{"compound": "Ag2CdBr4", "space_group": "I-42m", "method": "r2SCAN+rVV10", "volume [Å³ per atom]": 30.3}
{"compound": "LaAsSe3", "space_group": "Pna21", "method": "r²SCAN", "formation energy [eV per atom]": -1.22}
{"compound": "Ca2TiSnGe2O10", "space_group": "P-1", "method": "r²SCAN", "volume [Å³ per atom]": 12.4}
{"compound": "LiAgO", "space_group": "I4/mmm", "system": "(001) surface", "method": "r²SCAN", "surface energy [J/m²]": 0.54}